{"formula": "AlB2-type HfB2", "sg": "P6/mmm", "case": "compare: elements", "xc": "RPBE", "electronic band gap from the Hammer–Hansen–Nørskov (RPBE) functional [eV]": 0.00, "experiment": "band gap 0 eV (a metal, no gap)"}
{"formula": "ordered Hf0.5Ti0.5C", "sg": "R-3m", "case": "compare: mixture", "xc": "RPBE", "electronic band gap from the Hammer–Hansen–Nørskov (RPBE) functional [eV]": 0.00}
{"formula": "Sr2Zn2Al", "sg": "Immm", "case": "compare: elements", "xc": "RPBE", "electronic band gap from the Hammer–Hansen–Nørskov (RPBE) functional [eV]": 0.00}
{"formula": "BaIn2", "sg": "Imma", "case": "compare: elements", "xc": "RPBE", "electronic band gap from the Hammer–Hansen–Nørskov (RPBE) functional [eV]": 0.00}